DFT results

a bilayer of GaSe-type GaInSe2 (Se-Ga-In-Se from the bottom) on ZrSe2 midway between AbC AbbA and AbC BccB stacking, sites lettered from the bottom, anions in capitals, strained to a common lattice
functional: rev-vdW-DF2 in Quantum ESPRESSO on VASP's geometries
remark: not checked against measurements; sensitive to the choice of valence shells
energy relative to AbC AbbA stacking: 24.24 meV per unit cell